DFT results

C16H20NiO10 in P-1 by r2SCAN+rVV10 -> m(Ni) 1.69 μ_B
Mg8Pd2In in C2/m by DFT (r2SCAN) -> reflectance at a wavelength of 450 nm 83 %, reflectance at a wavelength of 550 nm 84 %, reflectance at a wavelength of 633 nm 83 %, reflectance at a wavelength of 650 nm 83 %